{"compound": "ZrSnPt3Se10", "space_group": "No. 156", "method": "vdW-DF3-opt1", "DOS within ~0.4 eV of EF [states/eV per atom]": 0.198}
{"compound": "MnPt3Ni12", "space_group": "No. 123", "method": "r2SCAN+rVV10", "DOS within ~0.4 eV of EF [states/eV per atom]": 0.983, "spin polarization around the Fermi energy [%]": -65.15, "largest local magnetic moment (spin contribution) [Bohr magnetons]": 3.670}
{"compound": "La8As2Te4SeS", "space_group": "No. 12", "method": "optB88-vdW", "DOS within ~0.4 eV of EF [states/eV per atom]": 0.433}
{"compound": "ZrPt4Se8Te2", "space_group": "P3m1", "method": "HSE06+D3(BJ)", "DOS within ~0.4 eV of EF [states/eV per atom]": 0.205}
{"compound": "Ta6Te", "space_group": "No. 15", "method": "LDA", "DOS within ~0.4 eV of EF [states/eV per atom]": 0.709}
{"compound": "Ti10TaNb", "space_group": "No. 12", "system": "+3.6% biaxial strain in the (001) plane, other dimensions held", "method": "HSE06", "DOS within ~0.4 eV of EF [states/eV per atom]": 1.096, "E_strain [meV per atom]": 35.81, "average in-plane normal stress (+ tensile, − compressive) [GPa]": 8.640}
{"compound": "U2Ni3Al", "space_group": "No. 194", "method": "PBEsol", "DOS within ~0.4 eV of EF [states/eV per atom]": 1.793, "spin polarization around the Fermi energy [%]": 17.99, "Voigt–Reuss–Hill shear modulus [GPa]": 56.68, "E_Hill [GPa]": 151.4, "C11 [GPa]": 212.6, "C12 [GPa]": 108.5}
{"compound": "PtNi3S6", "space_group": "R-3", "system": "R-3 order with 12% unlike pairs", "method": "r2SCAN+rVV10", "DOS within ~0.4 eV of EF [states/eV per atom]": 0.552, "total-energy difference E − E(ordered R3) [meV per atom]": 10.12}
{"compound": "NbHfPt2Te8", "space_group": "No. 12", "method": "r2SCAN+rVV10", "DOS within ~0.4 eV of EF [states/eV per atom]": 0.412}
{"compound": "C18H10F2N2O4", "space_group": "No. 2", "method": "vdW-DF3-opt1", "DOS within ~0.4 eV of EF [states/eV per atom]": 0.084}
{"compound": "Pb3ZrTiRuO9", "space_group": "No. 38", "method": "PBEsol", "DOS within ~0.4 eV of EF [states/eV per atom]": 0.221, "spin polarization around the Fermi energy [%]": -29.04, "largest local magnetic moment (spin contribution) [Bohr magnetons]": 1.065}
{"compound": "Sr2Bi2Se7", "space_group": "Imma", "method": "r2SCAN", "DOS within ~0.4 eV of EF [states/eV per atom]": 0.278}
{"compound": "Mn16SnGe", "space_group": "No. 12", "system": "+2.4% uniaxial strain along [010]", "method": "PBEsol", "remark": "doubtful: the average over energy may be far from the value at the Fermi level itself, and can even change the other way", "DOS within ~0.4 eV of EF [states/eV per atom]": 1.212}
{"compound": "SnMo3SSe7", "space_group": "No. 156", "method": "LDA", "DOS within ~0.4 eV of EF [states/eV per atom]": 0.223}
{"compound": "FeCo3Pd", "space_group": "No. 2", "system": "+1.5% uniaxial strain along [010]", "method": "PBEsol", "DOS within ~0.4 eV of EF [states/eV per atom]": 1.055, "spin polarization around the Fermi energy [%]": -57.55, "largest local magnetic moment (spin contribution) [Bohr magnetons]": 2.698, "E_strain [meV per atom]": 1.818, "uniaxial normal stress (compression negative) [GPa]": 3.333}
{"compound": "ZrTi3B2", "space_group": "No. 2", "method": "r2SCAN", "DOS within ~0.4 eV of EF [states/eV per atom]": 0.690}
{"compound": "Nb2SeS", "space_group": "No. 8", "system": "-2% biaxial strain in the (001) plane", "method": "MS-B86bl", "DOS within ~0.4 eV of EF [states/eV per atom]": 0.625}
{"compound": "Nb2Sn3SSe9", "space_group": "No. 156", "method": "r2SCAN+rVV10", "DOS within ~0.4 eV of EF [states/eV per atom]": 0.281}
{"compound": "Sc4CoRu3C8", "space_group": "No. 121", "system": "at 1.5 GPa", "method": "r2SCAN", "DOS within ~0.4 eV of EF [states/eV per atom]": 0.418}
{"compound": "TiNiAl6", "space_group": "No. 5", "system": "-2.4% uniaxial strain along [100], other dimensions held", "method": "r2SCAN+rVV10", "DOS within ~0.4 eV of EF [states/eV per atom]": 0.370, "E_strain [meV per atom]": 5.842, "uniaxial normal stress (compression negative) [GPa]": -5.557}
{"compound": "RuPtCuAl3", "space_group": "No. 65", "method": "SG4", "DOS within ~0.4 eV of EF [states/eV per atom]": 0.313}
{"compound": "NaPdAu3C6N6", "space_group": "No. 149", "system": "at 16 GPa", "method": "OFR2", "remark": "doubtful: the average over energy may be far from the value at the Fermi level itself, and can even change the other way", "DOS within ~0.4 eV of EF [states/eV per atom]": 0.334}
{"compound": "CaMg5InGa", "space_group": "No. 15", "method": "HSE06", "DOS within ~0.4 eV of EF [states/eV per atom]": 0.292}
{"compound": "IrMoO5", "space_group": "No. 51", "method": "HSE06", "DOS within ~0.4 eV of EF [states/eV per atom]": 0.225}
{"compound": "Mn3P", "space_group": "No. 82", "system": "+1.6% uniaxial strain along [001]", "method": "BEEF-vdW", "remark": "doubtful: the run may have ended in a false, metastable or unconverged electronic or spin state", "DOS within ~0.4 eV of EF [states/eV per atom]": 1.250, "spin polarization around the Fermi energy [%]": 1.24, "largest local magnetic moment (spin contribution) [Bohr magnetons]": 0.563}
{"compound": "Nb3TiO8", "space_group": "No. 47", "method": "PBEsol", "DOS within ~0.4 eV of EF [states/eV per atom]": 0.508}
{"compound": "Pt6CoSi7", "space_group": "No. 123", "method": "LDA (VWN)", "DOS within ~0.4 eV of EF [states/eV per atom]": 0.436}
{"compound": "PdIn2", "space_group": "I4/mcm", "method": "LDA (VWN)+SOC", "DOS within ~0.4 eV of EF [states/eV per atom]": 0.401}
{"compound": "Co8Rh3", "space_group": "No. 12", "method": "PBEsol", "remark": "doubtful", "DOS within ~0.4 eV of EF [states/eV per atom]": 1.448}
{"compound": "YTi3N4", "space_group": "No. 194", "method": "BEEF-vdW", "DOS within ~0.4 eV of EF [states/eV per atom]": 0.379}
{"compound": "Y6N5F", "space_group": "No. 12", "system": "+2% biaxial strain in the (001) plane", "method": "PBEsol", "DOS within ~0.4 eV of EF [states/eV per atom]": 0.210, "E_strain [meV per atom]": 10.77, "average in-plane normal stress (+ tensile, − compressive) [GPa]": 5.984}
{"compound": "In3AlSb4", "space_group": "No. 12", "system": "C2/m order with 46% unlike pairs", "method": "PBEsol", "DOS within ~0.4 eV of EF [states/eV per atom]": 0.558, "energy relative to the C2/m ordering with 42% unlike pairs [meV per atom]": 8.682}